Computed values

formula, system, functional, remark, result
amorphous SiO2 with 4.1 OH per 100 Å² of surface, "(cyclopentadienyl)tris(dimethylamido)hafnium adsorbed on a full inhibitor layer of acetic acid (bound by AcOH + OH* → C2H3O2* + H2O; 3.4 per nm²), less one molecule per cell,, 10 Pa gas pressure, 1.45 nm² cell", transition-state theory on ωB97M-V//r²SCAN+rVV10, not checked against measurements; one patch of a glass that a learned potential made; the slab has a lower form; with estimated vibrations, "log10 of the equilibrium fractional coverage by the intact molecule at 250 °C, ignoring reactions -6.3"
amorphous HfO2 with 6.7 OH per nm², "tricarbonyl(trimethylenemethane)ruthenium adsorbed on a full inhibitor layer of butanethiol (bound by BuSH + OH* → C4H9S* + H2O; 3.3 per nm²), 1.19 nm² cell, gas at 10 Pa", transition-state theory on r²SCAN+rVV10, not checked against measurements; one patch of a glass that a learned potential made; with estimated vibrations, "log10 of the equilibrium fractional coverage by the intact molecule at 250 °C, ignoring reactions -7.7"
bare tungsten(110), "WCl5 adsorbed on a full inhibitor layer of butanethiol (bound by BuSH → C4H9* + S* + ½ H2; 2.7 per nm²), less one molecule per cell,, 10 Pa gas pressure, 1.48 nm² cell", transition-state theory on optB88-vdW//r²SCAN+rVV10, not checked against measurements; with estimated vibrations, "log10 of the equilibrium fractional coverage by the intact molecule at 400 °C, ignoring reactions 0.0"
bare Mo(110), "bis(diethylamino)silane adsorbed on a full inhibitor layer of butanethiol (bound by BuSH → C4H9S* + ½ H2; 5.9 per nm²), 1.54 nm² cell, gas at 10 Pa", transition-state theory on r²SCAN+rVV10, not checked against measurements; with estimated vibrations, "log10 of the equilibrium fractional coverage by the intact molecule at 250 °C, ignoring reactions -10.8"